We ran PET-MAD-S 1.6+D3(BJ) (machine-learned potential) on cubic KCdF3 (Pm-3m) and found that its formation enthalpy is -2.72 eV/atom.

When Fe2N (P-3m1) is calculated with PET-OMat-S (machine-learned potential), the formation enthalpy is 0.03 eV/atom. Experimentally, Fe2N (ζ orthorhombic, Pbcn) has a formation enthalpy of -0.9 kcal/mol.